- a-InGaZnO (In:Ga:Zn = 2:3:1), In atom (bonded to 5 O; to 6 O without the defect; 3.72 Å from the defect) at an O vacancy holding one H (charge +1; as H on metal; the missing O was bonded to 1 In, 2 Ga and 1 Zn; nearest metals Ga at 1.8 Å, Zn at 2.2 Å, In at 2.4 Å, Ga at 3.1 Å and Zn at 3.5 Å): LAK on r2SCAN geometries (remark: such values missed their lab check, which had only other elements; a learned potential made the glass; includes a lasting rearrangement of the glass) ¹¹⁵In quadrupole coupling C_Q (eQV_zz/h) 143 MHz
- clean wurtzite ZnO(10-10), C atom (in C2H5; bonded to 3 H and C) of the adsorbed product of the step ZnEt2 → ZnEt* + Et*, at a coverage of 0.75/nm²: PBEsol ΔSCF on r2SCAN+rVV10 geometries (remark: not checked against measurements; the product may have lower forms) C 1s XPS binding-energy shift relative to C bonded to 3 H and C in gaseous diethylzinc (DEZ) -1.04 eV
- α-cristobalite SiO2(101) with 4.9 single silanols per nm², loss peak (mostly the bend of OH bonded to Al and Si) in the infrared difference spectrum (after less before, reacting groups only, field normal to the surface, 20 cm-1 line width) of the step Al-O-H* + HfCl4 → Al-O-HfCl3* + HCl (earlier: AlMe3 monomer binds at O-H and loses Me as CH4, then H2O replaces the grafted group's Me with OH, releasing CH4 (twice)), 1.6 nm² cell: r2SCAN+rVV10 (remark: not checked against measurements; the product may have lower forms) equivalent single-line IR intensity of the bleach (peak-height basis, per cell) 200 km/mol
- gaseous Sn(hmds)2, name: bis(bis(trimethylsilyl)amido)tin: binary-encounter-Bethe (BEB) theory on Hartree-Fock orbitals with an ωB97M-V threshold (remark: this method missed its lab check) peak total electron-impact ionisation cross-section 53.8 Å²